We ran r²SCAN+rVV10 on the band of the antisymmetric Hf-O stretch of OH bonded to two Hf (4 modes per cell) on aminated monoclinic-phase HfO2(001) surface with 3.8 nm⁻² bridging NH2 plus 3.8 nm⁻² bridging OH (1.1 nm² surface cell) and found that its average length of the bonds undergoing the stretching vibration is 2.143 Å and its longitudinal interatomic force constant (Cartesian IFC) of the bond is 5.0 eV/Å².